DFT results

r2SCAN meta-GGA gives SrCe5Ni3 (P4/mmm) (remark: the magnetic order is undecided) a total magnetic moment per atom of 0.0 μ_B/atom.
r2SCAN+rVV10 predicts that Co5Al2Te3 (P4/nmm) has a total magnetic moment per atom of 0.0 μ_B/atom.
r2SCAN+rVV10 gives WRh2O7 (P2_1/c, no. 14) (remark: the magnetic order is undecided) a total magnetic moment per atom of 0.2 μ_B/atom.
r2SCAN meta-GGA gives Ba3TeS2 (Pnma) a total magnetic moment per atom of 0.0 μ_B/atom.
HSE06 hybrid DFT predicts that PtNi2O4 (Cmmm, no. 65) has a total magnetic moment per atom of 0.0 μ_B/atom.
r2SCAN+rVV10 gives CdNdCsTe3 (Cmcm, no. 63) (remark: 4f moments left out) a total magnetic moment per atom of 0.0 μ_B/atom.
r2SCAN meta-GGA predicts that Co2PdSn2 (I4/mmm) has a total magnetic moment per atom of 0.7 μ_B/atom.
r2SCAN meta-GGA gives MnBaSbSe4 (P4/nbm, no. 125) a total magnetic moment per atom of 0.0 μ_B/atom.
r2SCAN+rVV10 predicts that InCu5Se4 (Pc, no. 7) has a total magnetic moment per atom of 0.0 μ_B/atom.
r2SCAN meta-GGA predicts that WInO3 (P2_1/c, no. 14) has a total magnetic moment per atom of 0.0 μ_B/atom.
r2SCAN meta-GGA gives ScMnN2 (P-3m1, no. 164) a total magnetic moment per atom of 0.0 μ_B/atom.
r2SCAN meta-GGA gives Ta2O2N (C2) a total magnetic moment per atom of 0.0 μ_B/atom.
r2SCAN meta-GGA predicts that Ti4B2N (P-3m1, no. 164) has a total magnetic moment per atom of 0.0 μ_B/atom.
r2SCAN+U+rVV10 predicts that CoSbO3 (P4/nmm, no. 129) has a total magnetic moment per atom of 0.0 μ_B/atom.
r2SCAN meta-GGA gives Ir3Sm3O11 (Pn-3, no. 201) (remark: 4f moments left out; the magnetic order is undecided) a total magnetic moment per atom of 0.0 μ_B/atom.
r2SCAN+rVV10 predicts that AuTiP (P3, no. 143) has a total magnetic moment per atom of 0.0 μ_B/atom.
r2SCAN meta-GGA gives Pd2NiLi (P4/mmm, no. 123) (remark: the magnetic order is undecided) a total magnetic moment per atom of 0.4 μ_B/atom.
r2SCAN+rVV10 predicts that AlMn3As3 (Cmcm, no. 63) has a total magnetic moment per atom of 0.4 μ_B/atom.
r2SCAN meta-GGA gives HgBaGe2O6 (P2_1/c, no. 14) a total magnetic moment per atom of 0.0 μ_B/atom.
LAK predicts that Au2P2S6 (C2/c, no. 15) has a total magnetic moment per atom of 0.0 μ_B/atom.
r2SCAN meta-GGA predicts that Sn2Ba (R-3m, no. 166) has a total magnetic moment per atom of 0.0 μ_B/atom.
r2SCAN+U predicts that Co4La15SrLi4O32 (C2, no. 5) has a total magnetic moment per atom of 0.0 μ_B/atom.
r2SCAN meta-GGA predicts that V4C (I4_1/amd, no. 141) has a total magnetic moment per atom of 0.0 μ_B/atom.
r2SCAN meta-GGA gives Zn2Co4MoHf (P4/mmm, no. 123) a total magnetic moment per atom of 0.0 μ_B/atom.
r2SCAN meta-GGA gives Be2Mn9Nb6Zr2 (P-6m2, no. 187) a total magnetic moment per atom of 0.1 μ_B/atom.
r2SCAN+U predicts that Tc2VO6 (P4_2/mnm, no. 136) (remark: the magnetic order is undecided) has a total magnetic moment per atom of 0.0 μ_B/atom.
r2SCAN+rVV10 gives Mo3GaSe3 (P-3, no. 147) a total magnetic moment per atom of 0.0 μ_B/atom.
r2SCAN+rVV10 predicts that SnSF2 (P3_121, no. 152) has a total magnetic moment per atom of 0.0 μ_B/atom.
r2SCAN+rVV10 gives Mo2Te3 (P6_3/mcm, no. 193) a total magnetic moment per atom of 0.0 μ_B/atom.
r2SCAN meta-GGA predicts that Mo5Y (P4/mmm, no. 123) has a total magnetic moment per atom of 0.0 μ_B/atom.
r2SCAN+rVV10 predicts that NiSe4 (C2/m, no. 12) (remark: the magnetic order is undecided) has a total magnetic moment per atom of 0.1 μ_B/atom.
r2SCAN meta-GGA gives CoFeMn2 (P4/mmm, no. 123) a total magnetic moment per atom of 0.0 μ_B/atom.